[r²SCAN] CsTiSe₂ (C2/c): mean distance d_avg of the 8 nearest atoms from the Cs site = 3.859 Å